DFT results

Formula & Space group & System & Theory & Remark & Result \\
\hline
vacant O site near the interface of SiO$_{2}$ on 4H-SiC (0001) and (000-1) & - & 3.5 Å into the amorphous SiO2 from interface 1, the Si face, (0001), of 4H-SiC against SiO2, total charge +1, reaction: Si-H-Si → Si-Si + H on a nearby anion & HSE06 + transition-state theory with a kT/h prefactor & one path at one site in one model; the products have a lower arrangement; not checked against measurements & log10 of the reverse-reaction rate per second with zero-point vibrational energy correction, 125 °C -5.7; log10 of the reverse-reaction rate per second with zero-point vibrational energy correction, 400 °C 2.1 \\
aqueous cleavage of the Si-Si bond of Si(OH)-Si at a corner of a ten-atom cage cut from silicon and capped with H, as on a (111) face (a cluster model of silicon) by water (helped by NH3) & - & with 3 extra water molecules treated explicitly, 1 mol L⁻¹ etchant, direct pathway involving no adduct & ωB97M-V/SMD//B3LYP-D4 & this method missed its lab check; the change with temperature is unreliable & maximum Gibbs energy rise from the reactants or any minimum to a later transition state at 80 °C 68.7 kJ mol⁻¹; log10 of the Eyring rate constant per bond (s⁻¹) at 80 °C and 1 M etchant 2.7 \\
In_Hf point defect close to the interface of amorphous HfO$_{2}$ on amorphous InGa$_{3}$Zn$_{2}$O$_{8}$ & - & within a-HfO$_{2}$, 1.8 Å beyond interface 1, first shell of 6 O & HSE06 & one site in one model; this method missed its lab check & Fermi-contact term A$_{iso}$ for O-17, atom of highest spin density, q = 0 -47.9 MHz \\
cubic Y2O3 & Ia-3 & vacancy of O next to a vacancy of Y, charge -2, spin 1/2, on the Y site with 6 O at a mean 2.28 Å, about C1 symmetry, nucleus: O with 4 Y at 2.23 to 2.38 Å, 2.25 Å from the atom with the most spin & PBEsol on HSE06 geometries & the sign means little, as η is near 1 & ¹⁷O quadrupole coupling constant -0.79 MHz \\